Computed values

a W3Si(001) slab (P4/nmm, tetragonal) was studied in the study of adsorption in HSE06+D4 (starting from r2SCAN's structures), where its H adsorption energy (HSE06+D4) equals -0.58 eV.

a Ni3CuAl4(110) slab (Im-3m, cubic) was studied in the study of adsorption in HSE06+D4 (starting from r2SCAN's structures), where its H adsorption energy (HSE06+D4) equals -0.45 eV, its CH3 adsorption energy (HSE06+D4) equals 0.72 eV and its HSE06-D4 adsorption energy of H relative to that of CH3 equals -1.17 eV.

The (100) face of CuTaN2 (copper tantalum nitride) (Pna21, orthorhombic) (slab: large) was studied in the study of adsorption in HSE06+D4 (starting from r2SCAN's structures), where its H adsorption energy (HSE06+D4) equals -0.64 eV.

The (110) surface of HgIn15O24 (P2/c) was studied in the study of adsorption in HSE06+D4 (starting from r2SCAN's structures), where its H adsorption energy (HSE06+D4) equals -2.96 eV.

a Sc3RhS6(010) slab (C2/c, monoclinic) was studied in the study of adsorption in HSE06+D4 (starting from r2SCAN+rVV10's structures), where its H adsorption energy (HSE06+D4) equals 1.03 eV.

Within the study of adsorption in HSE06+D4 (starting from r2SCAN's structures), the (010) surface of NaCa3CeV3O13 (P-1) is found to have a H adsorption energy (HSE06+D4) of -1.47 eV.

a NiCuAl3(11-20) slab (P3m1, trigonal) was studied in the study of adsorption in HSE06+D4 (starting from r2SCAN's structures), where its H adsorption energy (HSE06+D4) equals -0.51 eV.

The (101) surface of NaNbN2 (I-42d) was studied in the study of adsorption in HSE06+D4 (starting from r2SCAN's structures), where its H adsorption energy (HSE06+D4) equals -2.24 eV.

Within the study of adsorption in HSE06+D4 (starting from r2SCAN's structures), a Co10Ni3Si30(0001) slab (R-3m, rhombohedral) is found to have a H adsorption energy (HSE06+D4) of -0.64 eV, a S adsorption energy (HSE06+D4) of -0.46 eV and a difference in adsorption energies ΔE_ads(H) − ΔE_ads(S) from D4-corrected HSE06 of -0.18 eV.

an Al6C3N2(0001) slab (R-3m, rhombohedral) was studied in the study of adsorption in HSE06+D4 (starting from r2SCAN's structures) (remark: at this coverage), where its H adsorption energy (HSE06+D4) equals 0.94 eV.

Within the study of adsorption in HSE06+D4 (starting from r2SCAN's structures), the (10-11) face of NbN (niobium(III) nitride) (P-62m, hexagonal) is found to have a H adsorption energy (HSE06+D4) of -1.04 eV.

Within the study of adsorption in HSE06+D4 (starting from r2SCAN's structures), a chalcopyrite copper thiogallate(110) slab (slab: large) is found to have a H adsorption energy (HSE06+D4) of 0.74 eV.

Within the study of adsorption in HSE06+D4 (starting from r2SCAN's structures), the (010) face of ZrSi2 (zirconium disilicide) (Cmcm, orthorhombic) is found to have a H adsorption energy (HSE06+D4) of -0.33 eV, a N adsorption energy (HSE06+D4) of -0.82 eV and a difference in adsorption energies ΔE_ads(H) − ΔE_ads(N) from D4-corrected HSE06 of 0.49 eV.

Within the study of adsorption in HSE06+D4 (starting from r2SCAN's structures), an YGaN2(100) slab (Pna21, orthorhombic) (slab: large) is found to have a H adsorption energy (HSE06+D4) of -0.56 eV.

Within the study of adsorption in HSE06+D4 (starting from r2SCAN's structures), the (0001) surface of TaNb2SnC2 (P63/mmc) is found to have a H adsorption energy (HSE06+D4) of -1.48 eV.

Within the study of adsorption in HSE06+D4 (starting from r2SCAN's structures), a KSnP(11-20) slab (R3m, rhombohedral) (slab: large) is found to have a H adsorption energy (HSE06+D4) of -0.80 eV.

The (0001) surface of Ni3In2Sb (P-3m1) was studied in the study of adsorption in HSE06+D4 (starting from r2SCAN's structures), where its H adsorption energy (HSE06+D4) equals -0.65 eV, its S adsorption energy (HSE06+D4) equals -1.43 eV and its difference in adsorption energies ΔE_ads(H) − ΔE_ads(S) from D4-corrected HSE06 equals 0.77 eV.

Within the study of adsorption in HSE06+D4 (starting from r2SCAN+rVV10's structures), a Ba20OTe19(001) slab (P-1, triclinic) (remark: at this coverage) is found to have a H adsorption energy (HSE06+D4) of -0.01 eV.

a MnAs2O6(0001) slab (P-31m, trigonal) (slab: large) was studied in the study of adsorption in HSE06+D4 (starting from r2SCAN's structures), where its H adsorption energy (HSE06+D4) equals 0.64 eV.

Within the study of adsorption in HSE06+D4 (starting from r2SCAN's structures), a Ni3In2Ge(0001) slab (P6/mmm, hexagonal) is found to have a H adsorption energy (HSE06+D4) of -0.84 eV, a S adsorption energy (HSE06+D4) of -1.68 eV and a difference in adsorption energies ΔE_ads(H) − ΔE_ads(S) from D4-corrected HSE06 of 0.83 eV.

a PdTi2O6(110) slab (P42/mnm, tetragonal) was studied in the study of adsorption in HSE06+D4 (starting from r2SCAN's structures), where its H adsorption energy (HSE06+D4) equals -3.28 eV.

Within the study of adsorption in HSE06+D4 (starting from r2SCAN+rVV10's structures), a TiZnAl5As7(1-32) slab (P1, triclinic) (remark: on one of two sides that nearly tie) is found to have a H adsorption energy (HSE06+D4) of -0.64 eV.

a BaNi3As2(001) slab (C2/m, monoclinic) was studied in the study of adsorption in HSE06+D4 (starting from r2SCAN's structures), where its H adsorption energy (HSE06+D4) equals -0.32 eV, its S adsorption energy (HSE06+D4) equals -1.48 eV and its difference in adsorption energies ΔE_ads(H) − ΔE_ads(S) from D4-corrected HSE06 equals 1.16 eV.

a HfGe(210) slab (Pnma, orthorhombic) (slab: large) was studied in the study of adsorption in HSE06+D4 (starting from r2SCAN's structures), where its H adsorption energy (HSE06+D4) equals -0.20 eV, its N adsorption energy (HSE06+D4) equals -0.85 eV and its difference in adsorption energies ΔE_ads(H) − ΔE_ads(N) from D4-corrected HSE06 equals 0.65 eV.

a Mo4PdInN2(001) slab (P2/m, monoclinic) was studied in the study of adsorption in HSE06+D4 (starting from r2SCAN's structures), where its H adsorption energy (HSE06+D4) equals -0.14 eV.

a corundum-type divanadium trioxide(01-12) slab (R-3c, rhombohedral) was studied in the study of adsorption in HSE06+D4 (starting from r2SCAN's structures), where its H adsorption energy (HSE06+D4) equals 0.13 eV.

a Nb4N5(001) slab (I4/m, tetragonal) was studied in the study of adsorption in HSE06+D4 (starting from r2SCAN's structures), where its H adsorption energy (HSE06+D4) equals -0.16 eV.

a CrB-type nickel monoboride(111) slab was studied in the study of adsorption in HSE06+D4 (starting from r2SCAN's structures), where its H adsorption energy (HSE06+D4) equals -0.54 eV, its CO adsorption energy (HSE06+D4) equals -1.41 eV and its HSE06-D4 adsorption energy of H relative to that of CO equals 0.87 eV.

Within the study of adsorption in HSE06+D4 (starting from r2SCAN's structures), the (012) surface of Ni3IrGe4 (P21/m) is found to have a H adsorption energy (HSE06+D4) of -0.48 eV, a S adsorption energy (HSE06+D4) of -1.10 eV and a difference in adsorption energies ΔE_ads(H) − ΔE_ads(S) from D4-corrected HSE06 of 0.63 eV.

The (001) surface of Ta8W7Au6 (I4/mmm) was studied in the study of adsorption in HSE06+D4 (starting from r2SCAN's structures) (remark: on one of two sides that nearly tie), where its H adsorption energy (HSE06+D4) equals -0.27 eV.

a Ti3Al25(0001) slab (R-3m, rhombohedral) was studied in the study of adsorption in HSE06+D4 (starting from r2SCAN's structures), where its H adsorption energy (HSE06+D4) equals 0.21 eV, its N adsorption energy (HSE06+D4) equals -1.39 eV and its difference in adsorption energies ΔE_ads(H) − ΔE_ads(N) from D4-corrected HSE06 equals 1.60 eV.

a ZnAl2SiAs4(210) slab (Pmn21, orthorhombic) (slab: large) was studied in the study of adsorption in HSE06+D4 (starting from r2SCAN's structures), where its H adsorption energy (HSE06+D4) equals -0.10 eV.